DFT results

Ir3PdGe4 (No. 6) by DFT (r2SCAN) → number of 5d electrons per iridium atom in filled states 8.1, centroid of the occupied Ir 5d PDOS (EF = 0) -2.99 eV, number of 4d electrons per palladium atom in filled states 9.2, centroid of the occupied Pd 4d PDOS (EF = 0) -3.64 eV, number of 4s electrons per germanium atom in filled states 1.4, centroid of the occupied Ge 4s PDOS (EF = 0) -9.20 eV